First-principles data

[PBEsol] CdSn5Te6 (space group C2/m), (001) plane strained biaxially by +2%: calculated VBM–CBM gap = 0.00 eV
[HSE06] BaMg6Ag4 (space group P-6m2), +6.75% shear strain between [11-20] and [0001]: calculated VBM–CBM gap = 0.00 eV